LuMoO4Br [P-1] was studied in HSE06, where its longest distance from O to its first shell of neighbours equals 1.809 Å.
Within r2SCAN, Ga2Al2As3Sb [C2, No. 5] (-2% equibiaxial strain in (001)) is found to have an energy relative to the unstrained cell of 8.270 meV/atom and a mean in-plane stress, positive in tension of -2.780 GPa.
GaAl2BP4 [Pmm2, No. 25] (at 3 GPa) was studied in r2SCAN, where its lattice constant a equals 3.633 Å, its lattice constant b equals 7.336 Å, its lattice constant c equals 5.260 Å, its density equals 3.061 g/cm³, its mean distance to the nearest neighbour equals 2.163 Å and its shortest distance from P to its first shell of neighbours equals 1.992 Å.
Within r2SCAN+D3(BJ), SrMg2Se3 [Immm, No. 71] is found to have a hole mass (harmonic mean over directions) of 0.428 m_e.
Within r2SCAN, Ni2AuCu [Cmmm, No. 65] (remark: without LO-TO splitting) is found to have a top optical phonon of 261 cm⁻¹.
Mo4CoSi [I422, No. 97] was studied in PBEsol, where its resistivity at 300 K equals 82.3 μΩ cm.
InGa2N2As [P3m1, No. 156] was studied in vdW-DF-cx, where its computed band gap equals 0.00 eV.
Sr2Hg2PAs [P-6m2, No. 187] was studied in LDA (VWN), where its density of states within about 0.2 eV of the Fermi level equals 0.450 states/eV per atom.
K3RbSr4Bi4 [I4mm, No. 107] was studied in MACE-MPA-0 (machine-learned potential), where its transverse speed of sound in a polycrystal equals 1.145 km/s and its elastic Debye temperature equals 106.9 K.
Within SevenNet-l3i5 (machine-learned potential), ilmenite-type ZnSnO3 [R-3] (+3% biaxial strain in the (0001) plane) is found to have an energy relative to the unstrained cell of 20.57 meV/atom and a mean in-plane stress, positive in tension of 8.976 GPa.
Within B3LYP+SOC, Na2BaSnCl6 [R3, No. 146] is found to have a computed band gap of 5.13 eV.
CoAu2CuSn2 [Immm, No. 71] (under uniaxial strain of -1.5% in the [100] direction) was studied in PET-OMat-S (machine-learned potential) (remark: not the ground state), where its energy relative to the unstrained cell equals 0.854 meV/atom and its uniaxial stress, positive in tension equals -0.994 GPa.